DFT results

Q: What does r²SCAN+rVV10 give for C12H14Cl2N2O8 in P-1?
A: The distance to the next valence band is 0.00 eV.

Task: estimate the r2SCAN result for Ca2RhIrZn in No. 44.
Answer: mean Bader charge (Ca) 1.34 e, mean Bader charge (Rh) -1.14 e, mean Bader charge (Ir) -1.51 e and mean Bader charge (Zn) -0.03 e